{"formula": "trigonal Ti5SiC6", "sg": "No. 157", "xc": "PBEsol", "formation energy from the elements [eV atom⁻¹]": -0.41}
{"formula": "WZ InP", "xc": "PET-OMat-S (machine-learned potential)", "formation energy from the elements [eV atom⁻¹]": -0.23, "expt.": "InP (F-43m): formation enthalpy = -88.7 kJ/mol, or -0.46 eV/atom (298 K)"}
{"formula": "orthorhombic Cd3Mg3S5Se", "sg": "No. 25", "xc": "RPBE", "formation energy from the elements [eV atom⁻¹]": -0.94}
{"formula": "orthorhombic GaB3P4", "sg": "No. 38", "case": "Ima2 order", "xc": "PBEsol", "formation energy from the elements [eV atom⁻¹]": -0.21}
{"formula": "SrHfTe6", "case": "two-dimensional structure", "xc": "AM05", "formation energy from the elements [eV atom⁻¹]": -0.62}
{"formula": "Pt4PbBi2Sb", "sg": "Pmm2", "xc": "PBE", "formation energy from the elements [eV atom⁻¹]": -0.30}
{"formula": "monoclinic PdIrGeSi", "sg": "No. 6", "xc": "PBEsol", "formation energy from the elements [eV atom⁻¹]": -0.57}
{"formula": "orthorhombic Ca4PSbO", "sg": "No. 38", "case": "Amm2 order with 67% unlike pairs", "xc": "PBEsol", "formation energy from the elements [eV atom⁻¹]": -1.69}
{"formula": "rhombohedral Pb5S2SeTe2", "sg": "No. 160", "xc": "PBEsol", "formation energy from the elements [eV atom⁻¹]": -0.30}
{"formula": "trigonal GePbCSn", "sg": "No. 156", "xc": "rev-vdW-DF2", "formation energy from the elements [eV atom⁻¹]": 0.74}
{"formula": "Sn5Ge5Si6", "sg": "Cm", "xc": "PET-OMat-S (machine-learned potential)", "formation energy from the elements [eV atom⁻¹]": 0.14}
{"formula": "monoclinic PtNi5", "sg": "No. 12", "xc": "MACE-MPA-0 (machine-learned potential)", "formation energy from the elements [eV atom⁻¹]": -0.04}